Compound, Theory, Length of the breaking Al-H bond in the transition state [Å], TS imaginary mode frequency with a frozen slab (absolute value) [cm-1], Transition-state net Bader charge of the adsorbate [e], ΔZPE‡ (forward) [eV]
"loss of one H atom from adsorbed AlH2(CH3) to the Al/Ru-terminated RuAl(110) surface, leaving AlH(CH3)* and H*", rev-vdW-DF2, 2.44, 368, 0.65, -0.04